Computed values

- tetragonal BaMg2PtGa (No. 123): r²SCAN states at Fermi level with spin-orbit coupling 0.28 per eV per atom
- monoclinic BaIn2Sn3 (No. 12): r²SCAN mean Bader basin volume (Ba) 29.3 Å³, mean Bader basin volume (In) 29.2 Å³, mean Bader basin volume (Sn) 31.5 Å³
- monoclinic Ca4O3F2 (No. 12): r²SCAN shifted to the HSE06 gap onset of direct absorption at 1 per μm 5.73 eV, theoretical onset above band gap 0.09 eV, onset of direct absorption at 10 per μm 6.21 eV, direct absorption at 589 nm 0.00 per μm, efficiency of an ideal solar cell 0.5 μm thick by direct absorption 0.0 %
- cubic Ni3FeSe4 (No. 215): r²SCAN log moment slope with log volume 0.73, hydrostatic bulk modulus 44.8 GPa
- cubic LaMgCuAg (No. 216): r²SCAN reflectance (450 nm) 47 %, reflectance (550 nm) 57 %, reflectance (633 nm) 63 %, reflectance (650 nm) 62 %
- orthorhombic Sc3InS (No. 62): r²SCAN states at the Fermi level 0.62 per eV per atom
- triclinic C15H9BrN2O3S (No. 2): r²SCAN+rVV10 electrons per atom (filled shells, N 2p) 2.7, band centre from the valence band top (filled shells, N 2p) -5.37 eV, electrons per atom (filled shells, S 3p) 3.8, band centre from the valence band top (filled shells, S 3p) -3.35 eV, electrons per atom (filled shells, Br 4p) 5.0, band centre from the valence band top (filled shells, Br 4p) -2.16 eV
- monoclinic Mn3O4F2 (No. 8): r²SCAN+U electrons per atom (filled shells, Mn 3d) 4.8, band centre from the valence band top (filled shells, Mn 3d) -3.69 eV, electrons per atom (filled shells, O 2p) 5.0, band centre from the valence band top (filled shells, O 2p) -3.10 eV, electrons per atom (filled shells, F 2p) 5.7, band centre from the valence band top (filled shells, F 2p) -4.95 eV
- Ca2CeBr6 (C2/m): r²SCAN+rVV10 other spins edge below the valence band top 4.33 eV, other spins edge above the conduction band bottom 0.26 eV
- monoclinic LiCoF4 (No. 14): r²SCAN+U mean Bader charge (Li) 0.92 e, mean Bader charge (Co) 2.01 e, mean Bader charge (F) -0.73 e
- cubic Cs2LiGdAt6 (No. 225): HSE06 theoretical least direct gap 3.33 eV, theoretical band gap with spin-orbit coupling 2.71 eV
- monoclinic CuZn(SO4)2 (No. 14): r²SCAN+U mean Bader basin volume (Cu) 10.0 Å³, mean Bader basin volume (Zn) 8.7 Å³, mean Bader basin volume (S) 3.4 Å³, mean Bader basin volume (O) 13.9 Å³